Calculated properties

compound; space group; case; method; remark; result
Ti4RuCoCu2; P4mm, no. 99; (110) surface, t_film = 10.8 Å; r2SCAN; doubtful; total magnetic moment per atom 0.12 μB per atom
PtNi2Si3; R3m, no. 160; tin on the silicon site (site 1 of 3), 1 of 12 replaced; HSE06; -; average DOS within approximately ±0.4 eV of the Fermi level 0.309 states/eV per atom
FeB; Cmcm, no. 63; cobalt on the iron site, 1 of 12 replaced; PBEsol; -; substitutional energy 0.15 eV
ScPd2Cu; I4/mmm, no. 139; -; BEEF-vdW; -; "average DOS within approximately ±0.2 eV of the Fermi level 0.323 states/eV per atom; average vF 6.479 10⁵ m/s"
In6N2P3Sb; Pm; neutral In-on-P antisite (site 1 of 3), 24-atom cell, from the pure elements; TM; doubtful: it includes the strain energy of another functional's geometry; E_f 2.40 eV
Y4CNO2; I4/mmm, no. 139; neutral missing yttrium atom (next to 1 C, 1 N and 4 O), pure-element reservoirs, 32-atom supercell; rSCAN; doubtful: it includes the strain energy of another functional's geometry; E_f 2.31 eV
PdAuIn; R-3m, no. 166; (11-20) surface, t_film = 8.8 Å; MS-B86bl; doubtful: it includes the strain energy of another functional's geometry; surface energy per unit area 0.71 J m-2
NbIr8; I4/mmm, no. 139; -; PBEsol; -; lowest optical phonon frequency at Γ (imaginary shown as negative) 111.1 cm⁻¹
TiPd3; I4/mmm, no. 139; (100) surface, t_film = 3.9 Å; r2SCAN+rVV10; -; work function 4.78 eV
Pb2Ta15O32; R-3; -; HSE06; -; average DOS within approximately ±0.4 eV of the Fermi level 0.099 states/eV per atom
YZnPS; -; sheet; r2SCAN; -; "a-axis length 4.022 Å; z_max − z_min of the atomic positions 9.501 Å"
ZrIn2Al; I4/mmm, no. 139; (100) surface, t_film = 8.2 Å; PET-OMat-S (machine-learned potential); -; surface energy per unit area 1.17 J m-2